DFT results

Within r2SCAN+rVV10, Ba2SnBi2 (space group Immm) is found to have a K_0 of 36 GPa.
Within r2SCAN+rVV10, DySCl (space group P21/c) is found to have a K_0 of 59 GPa.
KNb3O8 (space group P21/c) was studied in DFT (r2SCAN), where its K_0 equals 80 GPa.
pucherite (BiVO4) was studied in r2SCAN+rVV10, where its K_0 equals 100 GPa. As measured, BiVO4 (C2/c) has a bulk modulus of 150 GPa.
Within r2SCAN+rVV10, CaGeN2 (space group I-42d) is found to have a K_0 of 129 GPa.
Within DFT (r2SCAN), ThMn2Ge2 (space group I4/mmm) is found to have a K_0 of 98 GPa.
Within DFT (r2SCAN), LaPdSi2 (space group Cmcm) is found to have a K_0 of 111 GPa.
BiSb (space group R3m) was studied in r2SCAN+D4, where its K_0 equals 36 GPa.